Simulation summary

| Crystal | Symmetry | Theory | Result |
|---|---|---|---|
| Ga₂ZnPt | Cmcm, #63 | r2SCAN | electrons per atom (filled shells, Ga 4p) 2.3; band centre from the Fermi level (filled shells, Ga 4p) -4.15 eV |
| Au₂PtSc | P4mm, #99 | r2SCAN | field gradient Vzz (Sc) 1.59 ×10²¹ V/m²; field gradient's asymmetry (Sc) 0.00; quadrupole coupling size (Sc) 8.44 MHz; highest NQR line (Sc) 1.81 MHz |
| MgPb₂O₂Cl₂ | C2/m, #12 | r²SCAN+rVV10 | nearest neighbours (Mg–O) 1.98 Å; nearest neighbours (Pb–O) 2.31 Å; nearest neighbours (Mg–Cl) 2.59 Å |
| Mg₂K₂SbAs | P4mm, #99 | r²SCAN+rVV10 | volume 28.9 Å³/atom |
| PuCuKSe₂S | P2₁/m, #11 | r²SCAN+rVV10 | volume 26.0 Å³/atom |
| In₃ZnPt₄Ba₂ | P4̄m2, #115 | r2SCAN | states at Fermi level with spin-orbit coupling 0.50 per eV per atom |
| MnMoY₂Si₂C | Cm, #8 | r2SCAN | magnetic moment 0.00 μB/atom |
| Ba3Sc2NpO9 | P-3m1 | r2SCAN | electron mass (in the ab plane) 19 m_e; electron mass (along c) 39 m_e |
| NbRu | P4/mmm | r2SCAN | wavelength (dip in reflectance) 650 nm; reflectance (dip in reflectance) 54 % |
| GaAgSr | P6̄m2, #187 | r2SCAN | formation energy -0.39 eV/atom |
| Ir₂WMg | P4/mmm, #123 | r2SCAN | interband ε2 (3 eV) 18; interband ε2 (5 eV) 12 |
| BaLa2Te4 | Pnma | r²SCAN+rVV10 | mean Bader charge (Ba) 1.42 e; mean Bader charge (La) 1.74 e; mean Bader charge (Te) -1.22 e |